Simulation summary

Mn2O3 [Pbca] by vdW-DF2 → formation energy from the elements -2.0 eV atom⁻¹ [measured: formation enthalpy = -958 kJ/mol, or -1.99 eV/atom (orthorhombic)]
rhombohedral boron carbide by revPBE+D3 → formation energy from the elements 0.0 eV atom⁻¹ [measured: formation enthalpy = -71.1 kJ/mol (298.15 K)]